Computed values

We ran G0W0@ωB97X-D3(BJ)//ωB97X-D3(BJ) on gaseous CFClI2 (name: chlorofluorodiiodomethane) and found that its E_B of occupied level 1 (numbered from the HOMO, degenerate levels grouped) is 9.7 eV, its E_B of occupied level 2 (numbered from the HOMO, degenerate levels grouped) is 10.1 eV, its E_B of occupied level 3 (numbered from the HOMO, degenerate levels grouped) is 10.5 eV, its E_B of occupied level 4 (numbered from the HOMO, degenerate levels grouped) is 10.9 eV, its E_B of occupied level 5 (numbered from the HOMO, degenerate levels grouped) is 11.4 eV and its E_B of occupied level 6 (numbered from the HOMO, degenerate levels grouped) is 12.7 eV.
We ran DFT-HSE06 on Mn on Si's site in zinc-blende SiGe (space group F-43m) (an ordered alloy, charge 0, spin 3/2, about C3v symmetry, nucleus: Si with 4 Ge at 2.38 to 2.40 Å, 3.92 Å from the atom with the most spin, mean of 3 alike) (remark: may be spin-contaminated; sensitive to the k-mesh) and found that its local spin population from Voronoi analysis is -0.002 electrons, its net s-electron spin within the atom's projector augmented-wave sphere is 0.001 electrons and its p-projected spin magnetization within the atom's PAW sphere is -0.003 electrons.
When the nearest metal to an H on metal at interstitial H (charge -1) in amorphous Ga-Zn mixed oxide with a molar Ga-to-Zn ratio of 1:2 is calculated with r²SCAN ΔSCF (remark: not checked against measurements; a learned potential made the glass; some sites include a lasting rearrangement of the glass; most sites probably have a lower form), the 1-sigma scatter of the Ga 2p core-electron binding energy shift (ΔCEBE) across 7 sites where the atom concerned is gallium is 0.20 eV and the 1-sigma scatter of the Zn 2p core-electron binding energy shift (ΔCEBE) across 22 sites where the atom concerned is zinc is 0.26 eV.
When the Ir(CH2CHCH2)3/H2 thermal ALD process for Ir on Ir(100) (doses: 10 Pa for 2 s then 100 Pa for 10 s, with 5 s purges) is calculated with a mean-field microkinetic model on optB88-vdW//rev-vdW-DF2 (worse than guessing on published processes) (remark: this model missed its lab check; the model has no sink for the precursor's carbon, so any that stays limits growth; no sign that the precursor is stable), the maximum deposition temperature within the ALD window, scanned from 50 to 400 °C is 400 °C.
When perovskite BaTiO3 with 2 La for Ba and 2 Sc for Ti in 8 formula units (one quasi-random cell, stress-free, space group Cm, pseudocubic axes a ≤ b ≤ c, single domain at 0 K and fixed strain) is calculated with DFT-PBEsol (remark: the same calculation in r2SCAN+rVV10 missed its lab check; the cell is polar, so this may be a frozen ferroelectric's response), the lowest principal value of the static dielectric constant κ is 36.5, the intermediate principal static dielectric constant is 63.4 and the largest principal static dielectric constant is 80.7.
We ran r²SCAN+rVV10 on La,Cl-codoped polar orthorhombic ZrO2 (Pca2₁) with La on 6.25% of cation sites and Cl on 3.12% of anion sites (stress-free, one quasi-random Zr30La2O62Cl2 cell, uniform polarization reversal with oxygen crossing the cation planes, through Pbcm) and found that its average displacement of the anions with respect to the cations is 0.674 Å and its effective charge of an anion over its travel is -2.01 e.
We ran r²SCAN on HSE06 geometries on the Au_C defect in cubic diamond (carbon) (charge +2, spin 1/2, about C3v symmetry, nucleus: C with 4 C at 1.50 to 1.56 Å and 1 Au at 2.54 Å, 1.5 Å from the atom with the most spin, mean of 3 alike) and found that its local spin population from Voronoi analysis is 0.000 electrons.
We ran r²SCAN molecular dynamics on the recoil ejection of Ge from the surface of bare Ge(111), with adatoms and rest atoms (2×2) (kick along the outward normal to the Ge atom, which has 4 Ge-Ge bonds to the surface and is outermost, 1.66 nm² cell at 0 K) (remark: this method missed its lab check on differences between elements' cohesive energies) and found that its recoil energy at the ejection threshold is 5.69 eV and its recoil threshold energy normalised by the frozen-atom removal energy is 1.16.
When an isolated In adatom on the bare ZrN(100) surface is calculated with r²SCAN+rVV10 (remark: this method missed its lab check on metal adatoms; the program warned about an electronic state), the adsorption energy referenced to the isolated gas-phase atom (negative if bound) is -2.555 eV.
When the Nb_Zn defect in tetragonal ordered Mg0.5Zn0.5Se (space group #115) (an ordered alloy, with the pure elements as reservoirs) is calculated with DFT-HSE06 (remark: a hybrid suits this metal reservoir poorly; not checked against measurements), the energy of defect formation with the Fermi level at the gap centre is 1.46 eV, the energetically most favorable charge state, Fermi level halfway between VBM and CBM is 1 e, the formation energy at the VBM for charge state +3 is -0.86 eV, the formation energy at the VBM for charge state +2 is -0.74 eV, the formation energy at the VBM for charge state +1 is -0.01 eV and the formation energy at the VBM for charge state 0 is 2.44 eV.
We ran PBEsol on HSE06 geometries on the Pd_Zn defect in wurtzite zinc oxide (charge +1, spin 3/2, about C3v symmetry) and found that its total oxygen spin population is 1.34 electrons, its total palladium spin population is 1.51 electrons and its total zinc spin population is 0.15 electrons.
When the aqueous cleavage of the Si-O bond of Si(OCH3)2(CH=CH2)-OCH3 by acid hydrolysis with H3O⁺ (3 further explicit waters, etchant at 1 mol/L, an alternative to the lowest path found, associative path) is calculated with DLPNO-CCSD(T)/CBS//B3LYP-D4 plus ωB97M-V/SMD solvation (remark: this method missed its lab check; probably too high, as the hydronium must stay beside the bond), the Δ‡G at 25 °C (greatest increase from the reactants or any preceding local minimum) is 80.9 kJ mol⁻¹.
When an O atom (bonded to 3 Ga; 3.27 Å from the defect) at interstitial H (charge -1; as H on metal; nearest metals Zn at 1.7 Å, Ga at 1.7 Å, Ga at 2.6 Å, Ga at 2.6 Å and Ga at 3.3 Å) in amorphous Ga-Zn mixed oxide with a molar Ga-to-Zn ratio of 5:1 is calculated with LAK on r²SCAN geometries (remark: such values missed their lab check; a learned potential made the glass; usually not the lowest form at this charge), the C_Q (e²qQ/h) of ¹⁷O is 5.36 MHz.
When *(CH3)3CNH2 → *CH3C(CH2)(CH3)NH2 + *H on CO*-precovered Mo(110), 10.7 CO* nm⁻² (1.12 nm² cell) is calculated with optB88-vdW//rev-vdW-DF2 (remark: the same calculation in rev-vdW-DF2 missed its lab check on clean surfaces' barriers; it binds differently on the clean surface), the difference in gas-referenced transition-state energy between the covered and clean surfaces (covered − clean) is 1.18 eV.
When the reaction Ni(acac)2(g) + 6 Zn(C2H5)2(g) → Ni(s) + 6 Zn(g) + 15 C2H4(g) + 4 CO(g) + 7 H2(g) (acac: acetylacetonate) is calculated with RPBE//rev-vdW-DF2 (remark: this method missed its lab check, putting depositions too far uphill), the E_elec(products) − E_elec(reactants) is 16.15 eV, the reaction free energy ΔG(T = 200 °C, p_i = 1 bar for each gas) is -2.17 eV, the reaction free energy ΔG(T = 300 °C, p_i = 1 bar for each gas) is -5.48 eV and the reaction free energy ΔG(T = 400 °C, p_i = 1 bar for each gas) is -8.78 eV.
We ran PBE0-D3(BJ)//ωB97X-D3(BJ) on the oxidative addition Rh(CH2CHCH2)(CO)(g) + SiHCl3(g) → RhH(CH2CHCH2)(SiCl3)(CO)(g) (remark: the same calculation in ωB97M-V missed its lab check on transition metals' reaction enthalpies; the bond is only partly broken in the product) and found that its ΔH_rxn at 298 K is -159.9 kJ mol⁻¹.
When the band of the antisymmetric C-H stretch of CH3 bonded to N (the 2nd highest in wavenumber of 3 such; 12 modes per cell) at the reacting site after the step Hf(NMe2)4 → Hf(NMe2)3* + NMe2* on clean GaN(10-10) slab (1.0 nm² cell) is calculated with rev-vdW-DF2 (remark: the product may have lower forms), the harmonic vibrational frequency (intensity-weighted average) is 2924 cm-1.
When the etch step *Hf + *OH + HF(g) → *Hf-F + H2O(g) (HF turning OH into H2O) on aminated m-HfO2(001) with 3.8 bridging NH2 and 3.8 bridging OH per nm² (1.06 nm² cell) is calculated with ωB97M-V//r²SCAN+rVV10 (remark: not checked against measurements; a higher saddle may lie on the way; other bonds change too; the path doesn't form the gaseous product; the surface is metastable, as it has a lower form), the overall barrier including desorption (largest rise from any state to a later one) is 0.37 eV.
When Nb on Al's site in α-Al2O3 (space group R-3c) (charge -1, spin 3/2, about C3 symmetry, nucleus: Nb with 6 O at 2.11 to 2.16 Å, part of the defect and with the most spin) is calculated with r²SCAN on HSE06 geometries (remark: transition-metal guests' couplings missed their lab check; much of the isotropic part may be the PAW potential's error; the PAW potential put a test molecule's isotropic part far off; the orbital term is left out, and may be large; in a test radical the isotropic part was over 25% off the all-electron value), the isotropic part of the ⁹³Nb hyperfine tensor is -271 MHz.
When SiH3CH3* dissociation to CH3* and SiH3* on the Si-terminated NiSi2(111) surface at a precoverage of 9.5 Cl nm⁻² (1.15 nm² cell) is calculated with harmonic transition-state theory on optB88-vdW//rev-vdW-DF2 (remark: the same calculation in rev-vdW-DF2 missed its lab check on clean surfaces' barriers; the barrier may be too high, as the path starts above the reactants' lowest state; the surface itself rearranges; the layer rearranges into a higher form than its reference, and a lower one may exist), the log10 of the reactive sticking coefficient at 300 °C, neglecting site blocking by the layer is -27.9.
When P trapped at a vacancy of Si in CoSi (space group P213) (P next to 7 Co and 6 Si) is calculated with r²SCAN+rVV10 on rescaled r²SCAN geometries (remark: not checked against measurements), the ZPE-uncorrected E_bind(P_i–vacancy) with attraction taken as positive is 8.34 eV and the trapping energy of interstitial phosphorus at the vacancy (positive if trapping is favourable, including r2SCAN zero-point energy) is 8.36 eV.
We ran PBEsol on r²SCAN geometries on titanium diffusing interstitially in hexagonal molybdenum phosphide (MoP) (space group #187) (remark: not checked against measurements) and found that its barrier to migration parallel to the (001) plane is 0.73 eV, its 3D migration barrier is 0.89 eV and its solution energy at the highest saddle point, relative to bulk Ti is 6.27 eV.
We ran transition-state theory with Eckart tunneling on PBE0-D3(BJ)//ωB97X-D3(BJ) on the homogeneous gas reaction in which WHF5 and AlH3 swap ligands to yield WH2F4 and AlH2F (remark: not checked against measurements; in ωB97M-V at 300 °C it's limited by collisions, so only an upper bound; one step's saddle wasn't found in DFT; overstated, as the saddle lies below the reactants; the pair may be trapped as a complex) and found that its log₁₀[k_∞(100 °C)/(cm³ molec⁻¹ s⁻¹)] is -9.4, its log₁₀[k_∞(200 °C)/(cm³ molec⁻¹ s⁻¹)] is -9.3, its log₁₀[k_∞(300 °C)/(cm³ molec⁻¹ s⁻¹)] is -9.3 and its log₁₀[k_∞(400 °C)/(cm³ molec⁻¹ s⁻¹)] is -9.2.
When a shorted capacitor of polar (Pca21) Hf0.5Zr0.5O2 (111) between Ru(0001) electrodes (6 cation planes thick, ordered alloy, hcp Ru strained to fit the film, abrupt single-domain model, polarization counted from cubic fluorite, with Ge in place of all the outermost cations at its top interface, polarized away from the top interface, at the interface that the polarization points toward) is calculated with r²SCAN+rVV10 (remark: not checked against measurements), the 2D density of Hf(film)···Ru(electrode) close contacts is 13.3 per nm², the shortest Hf(film)–Ru(electrode) distance is 3.02 Å and the average length of interfacial contacts between Hf atoms of the film and Ru atoms of the electrode is 3.33 Å.